Calculated properties

reaction Ir(EtCp)(chd)* + O* → Ir(cyclo[C(CH2CH2)CHCHCHCH])(chd)* + OH* on Ir(100), chd: 1,3-cyclohexadiene by optB88-vdW//rev-vdW-DF2 (remark: this method puts whole depositions too far uphill; an adsorbed state has a lower form, perhaps behind a barrier; an adsorbate's ring lies on the surface, and has nearly left its metal) => surface reaction energy ΔE, each adsorbate in its own cell -3.94 eV
Si$_{40}$O$_{40}$N$_{18}$C$_{10}$H$_{14}$ model of amorphous SiOCN with 11 at.% hydrogen, reaction Si-C + H2S → Si-SH + H-C of one molecule with one Si-C bond, minimum encountered when sampling such bonds by r2SCAN on r2SCAN+rVV10 geometries (remark: the same calculation in r2SCAN+rVV10 missed its lab check on reaction energies; the glass is a bond-switching model; includes a lasting rearrangement of the glass) => ΔE$_{r}$ with respect to the isolated gas molecule and the empty glass host (exothermic if < 0) -2.16 eV
the reaction CoCl2* → CoCl* + Cl* on Al/Co-terminated CoAl(110) precovered with 5.5 C2H5 per nm², 0.91 nm² cell by r2SCAN+rVV10//rev-vdW-DF2 (remark: this method puts whole depositions too far uphill; the energy of spin polarization is rev-vdW-DF2's; the layer rearranges into a higher form than its reference, and a lower one may exist; the program warned about an electronic state; the search may have missed a lower arrangement of the layer; the slab's lower magnetic state isn't used; may be off by tenths of an eV, from the treatment of spin) => surface reaction energy ΔE, each adsorbate in its own cell -1.05 eV
conversion of Al(CH$_{3}$)* + H* to Al* + CH$_{4}$* over the rhodium (100) surface by optB88-vdW//rev-vdW-DF2 (remark: this method puts whole depositions too far uphill) => surface reaction energy ΔE, each adsorbate in its own cell 0.31 eV